Computed values

When tetragonal RuIrGeSi in #99 is calculated with r²SCAN, the ΔH_f is -0.27 eV/atom.
When Ga3NP2 in Imm2 (+1.6% biaxial strain in the (001) plane, other dimensions held) is calculated with r²SCAN, the energy relative to the unstrained structure is 6.424 meV/atom and the direction-averaged in-plane stress σ_ip (positive for tension) is 3.718 GPa.